Within r2SCAN+rVV10, orthorhombic AuCsS (space group Cmcm, no. 63) is found to have a ΔE$_{f}$ of -0.89 eV atom⁻¹.
Within DFT-PBE, cubic AgAlLa$_{2}$ (space group Fm-3m, no. 225) is found to have a ΔE$_{f}$ of -0.29 eV atom⁻¹.
Within DFT-r2SCAN, cubic AgPd$_{3}$S$_{4}$ (space group Pm-3n, no. 223) is found to have a ΔE$_{f}$ of -0.26 eV atom⁻¹.
Within DFT-PBE, Fe2NiPt (space group P4/mmm) is found to have a ΔE$_{f}$ of -0.17 eV atom⁻¹.
Within DFT-r2SCAN, cubic GaNi$_{2}$Zn (space group Fm-3m, no. 225) (no spin) is found to have a ΔE$_{f}$ of -0.33 eV atom⁻¹.
Within DFT-PBE, Na4CoO3 (space group Cc) is found to have a ΔE$_{f}$ of -1.19 eV atom⁻¹.
tetragonal CrFeScSi$_{2}$ (space group P4/nmm, no. 129) was studied in DFT-r2SCAN, where its ΔE$_{f}$ equals -0.46 eV atom⁻¹.
rhombohedral As$_{8}$AuNi$_{3}$ (space group R-3, no. 148) was studied in DFT-r2SCAN, where its ΔE$_{f}$ equals -0.20 eV atom⁻¹.